Calculations on electron-impact ion-pair formation of Pt⁺ and O⁻ from gas-phase PtO with ωB97M-V//ωB97X-D3(BJ) (remark: not checked against measurements; unsure, as CCSD(T) disagrees; includes a large, rough spin-orbit shift) yield a thermodynamic threshold energy at 0 K of 10.87 eV.
With B2GP-PLYP-D3(BJ)//ωB97X-D3(BJ), we obtain for electron-impact ion-pair formation from gas-phase Nb(SH)<sub>4</sub> yielding Nb(SH)<sub>3</sub>⁺ and SH⁻ (remark: not checked against measurements) a thermodynamic threshold energy at 0 K of 8.66 eV.
With CCSD(T)//ωB97X-D3(BJ), we obtain for the gas-phase dissociative electron attachment e⁻ + MoO2(OH)2 → MoO2(OH) + OH⁻ (remark: not checked against measurements; some of this molecule's thresholds have a large triples correction) a thermodynamic threshold energy at 0 K of 2.83 eV.
With r2SCAN-D4//ωB97X-D3(BJ), we obtain for the gas-phase dissociative ionization e⁻ + ZnClBr → ZnBr⁺ + Cl + 2 e⁻ (remark: not checked against measurements) a thermodynamic threshold energy at 0 K of 13.21 eV.
Calculations on the gas-phase dissociative ionization e⁻ + HfCl3(OMe) → HfCl3 + OCH3⁺ (rearranged) + 2 e⁻ with B2GP-PLYP-D3(BJ)//ωB97X-D3(BJ) (remark: not checked against measurements) yield a thermodynamic threshold energy at 0 K of 12.65 eV.
With ωB97M-V//ωB97X-D3(BJ), we obtain for the SiF + H⁻ channel of DEA to gaseous SiHF (remark: not checked against measurements) a thermodynamic threshold energy at 0 K of 2.42 eV.
With ωB97M-V//ωB97X-D3(BJ), we obtain for the gas-phase DI channel e⁻ + SiH<sub>2</sub>(CO) → 2e⁻ + SiH(CO)⁺ + H (remark: not checked against measurements) a thermodynamic threshold energy at 0 K of 10.92 eV.
Calculations on the gas-phase DI channel e⁻ + GaHFCl → 2e⁻ + GaFCl⁺ + H with B2GP-PLYP-D3(BJ)//ωB97X-D3(BJ) (remark: not checked against measurements) yield a thermodynamic threshold energy at 0 K of 11.87 eV.
With ωB97M-V//ωB97X-D3(BJ), we obtain for the gas-phase dissociative ionization e⁻ + TaCl3(OMe) → TaCl2(OMe) + Cl⁺ + 2 e⁻ (remark: not checked against measurements; spin-contaminated) a thermodynamic threshold energy at 0 K of 17.20 eV.
With B2GP-PLYP-D3(BJ)//ωB97X-D3(BJ), we obtain for dissociative electron ionisation of an isolated HCl molecule (products: Cl, H⁺, 2 e⁻) (remark: not checked against measurements) a thermodynamic threshold energy at 0 K of 17.83 eV.
Calculations on the gas-phase DI channel e⁻ + InF<sub>2</sub>I → 2e⁻ + InF<sub>2</sub>⁺ + I with B2GP-PLYP-D3(BJ)//ωB97X-D3(BJ) (remark: not checked against measurements) yield a thermodynamic threshold energy at 0 K of 11.67 eV.
Calculations on the gas-phase dissociative electron attachment e⁻ + WOCl4(NCMe) → WOCl3(NCMe)⁻ + Cl (NCMe: acetonitrile) with r2SCAN-D4//ωB97X-D3(BJ) (remark: not checked against measurements; a ground state's spin is unsure) yield a thermodynamic threshold energy at 0 K of 0.97 eV.
With r2SCAN-D4//ωB97X-D3(BJ), we obtain for the gas-phase dissociative ionization e⁻ + Si(NEtMe)(OMe)3 → Si(OMe)3 + NEtMe⁺ (rearranged) + 2 e⁻ (remark: not checked against measurements) a thermodynamic threshold energy at 0 K of 9.34 eV.
Calculations on the gas-phase ion-pair formation e⁻ + LaEtCl2 → LaCl2⁺ + C2H5⁻ + e⁻ with B2GP-PLYP-D3(BJ)//ωB97X-D3(BJ) (remark: not checked against measurements) yield a thermodynamic threshold energy at 0 K of 8.95 eV.
With B2GP-PLYP-D3(BJ)//ωB97X-D3(BJ), we obtain for the gas-phase dissociative electron attachment e⁻ + GaH2(SMe) → GaH2 + SMe⁻ (remark: not checked against measurements) a thermodynamic threshold energy at 0 K of 1.84 eV.
With CCSD(T)//ωB97X-D3(BJ), we obtain for the gas-phase DI channel e⁻ + C<sub>3</sub>F<sub>3</sub> → 2e⁻ + CFCCF⁺ + F (parent molecule: trifluoropropargyl radical) (remark: not checked against measurements) a thermodynamic threshold energy at 0 K of 13.63 eV.